First-principles data

Crystal; Space group; Functional; Remark; Pugh's ductility index (B/G); P-wave velocity V_P [km/s]; Transverse acoustic velocity [km/s]; Average sound velocity [km/s]; Debye temperature (Θ_D) [K]; κ_L,min [W/mK]
Ru6Al5Si; Cmmm; r2SCAN; metallic, and in good metals electrons carry most of the heat; 1.87; 6.98; 3.90; 4.34; 549; 1.5
Ag2Au3Al; Cmmm; r2SCAN; metallic, and in good metals electrons carry most of the heat; 6.20; 3.34; 1.22; 1.38; 160; 0.49
Ca2PdSn8; No. 123; r2SCAN; metallic, and in good metals electrons carry most of the heat; 2.78; 3.49; 1.72; 1.93; 195; 0.44
Ba3Sc4O9; No. 166; r2SCAN; -; 1.93; 6.46; 3.58; 3.98; 488; 1.3